triclinic Bi2In2S3O3 (P1); evGW0@r2SCAN; calculated band gap 2.22 eV
orthorhombic NbRu7 (Cmm2); rMS-RPBEl; calculated band gap 0.00 eV
monoclinic Ba4AgAs (P2/m); r2SCAN+D3(BJ); calculated band gap 0.00 eV
monoclinic CdSn2I3Br3 (Cm); DSH; calculated band gap 3.12 eV
tetragonal Ba2ZnTe2F2 (P-4m2); HSE; calculated band gap 2.40 eV
cubic Cs2MgGeCl6 (Fm-3m); HSE; calculated band gap 4.04 eV
cubic TiW2 (Fd-3m); r²SCAN; calculated band gap 0.00 eV
hexagonal Li3Sb (P63/mmc); HSE; calculated band gap 0.89 eV; vs experimental value: band gap 1.0 eV (hexagonal, n-type photocathode)
hexagonal BaMgOPo (P63mc), ε_biax = +3% in the (0001) plane, all other strains zero; r²SCAN; calculated band gap 2.32 eV
YSF (P-6m2); DD-RSH-CAM+SOC; calculated band gap 3.30 eV
trigonal Ba2SrIn2 (P-3m1); HSE; calculated band gap 0.00 eV
trigonal SiGe4C (P3m1); DFT-LDA; calculated band gap 0.00 eV